MgGa2Se4 [R-3m], element: Se / r2SCAN, initial state alone / site-averaged Se 3d5/2 BE (initial-state approximation): 52.93 eV / initial-state ΔEB of Se 3d5/2 (max − min over sites): 1.42 eV